Simulation summary

Interstitial Be in rhombohedral LaAlO3 (R-3c) (in the lowest form on its migration path) was studied in hybrid DFT (HSE06) (remark: rough, as the host's stress is far from linear; a rival form or path lies close; not checked against measurements), where its minimum eigenvalue of the elastic dipole tensor P(q = +2), electron chemical potential at the VBM (positive for a defect that expands the host) equals 1.5 eV, its elastic dipole tensor, middle principal component, q = +2, E_F at VBM, positive if the defect expands the lattice equals 8.6 eV and its maximum eigenvalue of the elastic dipole tensor P_ij for q = +2 and E_F = E_VBM (positive = expansive) equals 32.6 eV.
Within PBEsol on HSE06 geometries, an O vacancy with 2 La in place of Hf and Zr beside it (charge 0; 0.8 Å into the orthorhombic Hf0.5Zr0.5O2 from the interface; nearest its centre are La at 1.8 Å, O at 1.9 Å and La at 2.1 Å) in a stack of o-phase Hf0.5Zr0.5O2(100) on an amorphous SiO2 layer (remark: atoms' shifts narrowly missed their lab check; one small model of the interface; the alloy is an ordered stand-in; includes a wider rearrangement of the stack; atoms move off their sites) is found to have an initial-state O 1s binding energy shift due to the defect, for a single atom 5.2 Å from the defect centre of 0.09 eV.